* amorphous HfO2 with 6.7 OH/nm², reaction [C4H9O3P]H* + HfCl4 → [C4H9O3P]HfCl3* + HCl at a full inhibitor layer of butylphosphonic acid (bound by BuPO3H2 + OH* → PC4H10O3* + H2O; 3.3 per nm²), less one molecule per cell,, supercell area 1.19 nm², p_gas = 10 Pa: transition-state theory on optB88-vdW//r2SCAN+rVV10 (remark: not checked against measurements; one patch of a glass that a learned potential made; the reference layer relaxed to a lower form; with estimated vibrations) log10 of the site-normalised net rate (s⁻¹) at 150 °C, parallel reactions not considered 2.1, log10 of the site-normalised net rate (s⁻¹) at 250 °C, parallel reactions not considered 3.9, log10 of the site-normalised net rate (s⁻¹) at 350 °C, parallel reactions not considered 4.1
* methylated amorphous SiO2 with 2.8 Si-CH3/nm² and 1.4 OH/nm² (model of SiOCH), reaction O-H* + SiH4 → O-SiH3* + H2, supercell area 1.45 nm², p_gas = 10 Pa: transition-state theory on HSE06-D3(BJ)//r2SCAN+rVV10 (remark: r2SCAN+rVV10 missed its lab check on sticking probabilities; one patch of a glass that a learned potential made; the slab may have a lower form) log10 of the site-normalised net rate (s⁻¹) at 150 °C, parallel reactions not considered -13.5, log10 of the site-normalised net rate (s⁻¹) at 250 °C, parallel reactions not considered -10.6, log10 of the site-normalised net rate (s⁻¹) at 350 °C, parallel reactions not considered -8.6, log10 of the site-normalised net rate (s⁻¹) at 450 °C, parallel reactions not considered -7.1
* clean Ru(0001) surface, reaction [C7H5O]* + Hf(NMe2)4 → NMe2* + [C7H5O]Hf(NMe2)3* (Hf(NMe2)4 = tetrakis(dimethylamido)hafnium) at a full inhibitor layer of benzaldehyde (bound by benzaldehyde → C7H5O* + ½ H2; 2.5 per nm²), less one molecule per cell,, supercell area 1.57 nm², p_gas = 10 Pa: transition-state theory on optB88-vdW//r2SCAN+rVV10 (remark: not checked against measurements; from a constrained structure, not a true saddle; the product can fall back, so it assumes a further step that takes 1 s; the true top may be higher; with estimated vibrations) log10 of the site-normalised net rate (s⁻¹) at 150 °C, parallel reactions not considered 3.2, log10 of the site-normalised net rate (s⁻¹) at 250 °C, parallel reactions not considered -1.2, log10 of the site-normalised net rate (s⁻¹) at 350 °C, parallel reactions not considered -4.2
* a-Si3N4 slab terminated by NH2 (4.3 nm⁻²) and NH (4.3 nm⁻²), reaction N-H* + HfCp2Cl2 → N-Hf(C5H5)2Cl* + HCl (HfCp2Cl2 = dichlorobis(cyclopentadienyl)hafnium), supercell area 1.16 nm², p_gas = 10 Pa: transition-state theory on rev-vdW-DF2//r2SCAN+rVV10 (remark: this method missed its lab check on sticking probabilities; its edge-sharing tetrahedra may be unusually reactive; one patch of a glass that a learned potential made; the adsorbed and transition states count from slightly different forms of the surface; the adsorbed by-product has given its proton to another atom; the slab has a lower form) log10 of the site-normalised net rate (s⁻¹) at 150 °C, parallel reactions not considered -3.9, log10 of the site-normalised net rate (s⁻¹) at 250 °C, parallel reactions not considered -3.3, log10 of the site-normalised net rate (s⁻¹) at 350 °C, parallel reactions not considered -3.0, log10 of the site-normalised net rate (s⁻¹) at 450 °C, parallel reactions not considered -2.9
* bare TiN(100) slab, reaction [C2H3O2]* + Ru(chd)(CO)3 → [C2H3O2]Ru(chd)(CO)2* + CO (Ru(chd)(CO)3 = tricarbonyl(1,3-cyclohexadiene)ruthenium) at a full inhibitor layer of acetic acid (bound by AcOH → C2H3O2* + ½ H2; 5.6 per nm²), less one molecule per cell,, supercell area 1.78 nm², p_gas = 10 Pa: transition-state theory on rev-vdW-DF2//r2SCAN+rVV10 (remark: not checked against measurements; from a constrained structure, not a true saddle; its electronic state is in doubt; the final products' energy is unknown; with estimated vibrations) log10 of the site-normalised net rate (s⁻¹) at 150 °C, parallel reactions not considered -31.7, log10 of the site-normalised net rate (s⁻¹) at 250 °C, parallel reactions not considered -26.2, log10 of the site-normalised net rate (s⁻¹) at 350 °C, parallel reactions not considered -22.4
* amorphous Ta2O5 with 4.7 OH/nm², reaction O-H* + MoOCl4 → O-MoOCl3* + HCl, supercell area 1.27 nm², p_gas = 10 Pa: transition-state theory on HSE06-D3(BJ)//r2SCAN+rVV10 (remark: r2SCAN+rVV10 missed its lab check on sticking probabilities; a lower path may exist; a proton moves first, over the path's highest saddle; includes a surface proton's move; one patch of a glass that a learned potential made; other bonds change too; the slab has a lower form) log10 of the site-normalised net rate (s⁻¹) at 150 °C, parallel reactions not considered 4.2, log10 of the site-normalised net rate (s⁻¹) at 250 °C, parallel reactions not considered 4.2, log10 of the site-normalised net rate (s⁻¹) at 350 °C, parallel reactions not considered 4.1, log10 of the site-normalised net rate (s⁻¹) at 450 °C, parallel reactions not considered 4.1
* clean W(110) surface, reaction AlMe3 → AlMe2* + Me* (AlMe3 = trimethylaluminium) at a full inhibitor layer of butanethiol (bound by BuSH → C4H9* + S* + ½ H2; 2.7 per nm²), less one molecule per cell,, supercell area 1.48 nm², p_gas = 10 Pa: transition-state theory on rev-vdW-DF2//r2SCAN+rVV10 (remark: not checked against measurements; from a constrained structure, not a true saddle; the product can fall back, so it assumes a further step that takes 1 s; with estimated vibrations) log10 of the site-normalised net rate (s⁻¹) at 150 °C, parallel reactions not considered 4.0, log10 of the site-normalised net rate (s⁻¹) at 250 °C, parallel reactions not considered 3.3, log10 of the site-normalised net rate (s⁻¹) at 350 °C, parallel reactions not considered 1.0
* amorphous TiO2 with 4.1 OH/nm², reaction O-H* + Ru(tmm)(CO)3 → O-Ru(CO)3(tmm·H)* (Ru(tmm)(CO)3 = tricarbonyl(trimethylenemethane)ruthenium) at a full inhibitor layer of trimethoxy(propyl)silane (bound by Si(nPr)(OMe)3 + H* → SiC5H13O2* + CH4O; 2.0 per nm²), less one molecule per cell,, supercell area 1.46 nm², p_gas = 10 Pa: transition-state theory on rev-vdW-DF2//r2SCAN+rVV10 (remark: not checked against measurements; one patch of a glass that a learned potential made; the product can fall back, so it assumes a further step that takes 1 s; with estimated vibrations) log10 of the site-normalised net rate (s⁻¹) at 150 °C, parallel reactions not considered -8.5, log10 of the site-normalised net rate (s⁻¹) at 250 °C, parallel reactions not considered -9.3, log10 of the site-normalised net rate (s⁻¹) at 350 °C, parallel reactions not considered -10.0